Simulation summary

According to r²SCAN+rVV10, C9H15ClN2O3 (P21, #4) has a ratio of bulk modulus to shear modulus of 3.46, a P-wave velocity V_P of 3.96 km s⁻¹, a shear wave velocity of 1.81 km s⁻¹, a Debye velocity of 2.04 km s⁻¹, a T_Debye of 289 K and a minimum phonon thermal conductivity of 0.95 W/(m·K).